At the PBE+D3 level, ordered GaP0.5As0.25Sb0.25 [Cm, no. 8] (lattice parameters set to In4P2AsSb values) shows a theoretical VBM–CBM gap of 0.00 eV.
At the PET-OMat-S+D3(BJ) (machine-learned potential) level, ordered Ta0.5Nb0.5Sb [Cc, no. 9] shows a shear modulus (VRH average) of 65.45 GPa, an E_VRH of 170.3 GPa, a highest Gamma-point phonon wavenumber of the calculated cell of 258.8 cm⁻¹, an energy difference ΔE with respect to the Pc ordered configuration of -0.524 meV/atom, a Poisson's ratio (Hill) of 0.301 and a longitudinal wave velocity of the polycrystalline aggregate of 4.718 km/s.